Simulation summary

Co₇W (#225), +1% biaxial strain in the (001) plane by v2-sregTM -> net spin moment 1.04 μB per atom
CrS (P63/mmc), on the lattice of CrSe by DFT (r2SCAN) -> net spin moment 2.00 μB per atom
MnBa₂TeO₆ (#123) by BEEF-vdW -> net spin moment 0.40 μB per atom
CoCa₃O (#221), spins parallel by optPBE-vdW -> net spin moment 0.16 μB per atom